DFT results

GGA-PBEsol predicts that NaCl-type HgS has an electronic DOS in a window of about ±0.2 eV centered on the Fermi energy of 0.472 states/eV per atom, a Fermi velocity averaged over the Fermi surface of 5.787 10⁵ m/s and a total energy with respect to the R3m structure of 120.4 meV per atom. rev-vdW-DF2 predicts that TaPdTe4 in Cm has an electronic DOS in a window of about ±0.2 eV centered on the Fermi energy of 0.546 states/eV per atom. WC predicts that SrMgPd4Sn2 in R-3m has an electronic DOS in a window of about ±0.2 eV centered on the Fermi energy of 0.448 states/eV per atom. GGA-PBEsol predicts that beta1-AlCu3 (+0.5% [111] uniaxial strain) has an electronic DOS in a window of about ±0.2 eV centered on the Fermi energy of 0.267 states/eV per atom, a Fermi velocity averaged over the Fermi surface of 11.78 10⁵ m/s, an energy difference ΔE with respect to the unstrained lattice of 0.228 meV per atom and a uniaxial stress σ (positive in tension) of 1.348 GPa. MVS gives Mo3GeSi5 in I4mm, no. 107 an electronic DOS in a window of about ±0.2 eV centered on the Fermi energy of 0.078 states/eV per atom. r²SCAN predicts that Ni4Pt2FeMn in Pmm2, no. 25 ((001) biaxial strain, ε = -0.8%) has an electronic DOS in a window of about ±0.2 eV centered on the Fermi energy of 0.480 states/eV per atom, a spin polarization near the Fermi level of -40.04 % and a largest atomic spin magnetic moment of 3.709 μB. r²SCAN predicts that CuCo in R-3m, no. 166 (under 10 GPa pressure) has an electronic DOS in a window of about ±0.2 eV centered on the Fermi energy of 0.528 states/eV per atom, a Fermi velocity averaged over the Fermi surface of 5.323 10⁵ m/s, a spin polarization near the Fermi level of -49.44 %, a largest atomic spin magnetic moment of 1.829 μB and an enthalpy difference with respect to the P-3m1 structure of 72.72 meV per atom. GGA-PBEsol predicts that Ni3Sb in Pm-3m has an electronic DOS in a window of about ±0.2 eV centered on the Fermi energy of 0.885 states/eV per atom, a Fermi velocity averaged over the Fermi surface of 2.761 10⁵ m/s, a modulus of rigidity (Hill average) of 72.04 GPa, a Hill-averaged Young's modulus of 192.0 GPa, a single-crystal elastic constant C11 of 276.6 GPa and a single-crystal elastic constant C12 of 148.6 GPa.